First-principles data

[r²SCANh] RbLi₃TiS₄ in P4̄3m: atomic volume = 26.6 Å³ per atom
[r²SCAN+rVV10] LiPbBr₃ in R3c: ΔEf = -1.30 eV per atom
[PBE] Tm₄Ag₇In₅ in P4̄3m: bulk modulus K = 76 GPa
[r²SCAN+U+rVV10] MgTiSeCl₃ in P3̄m1: atomic volume = 22.5 Å³ per atom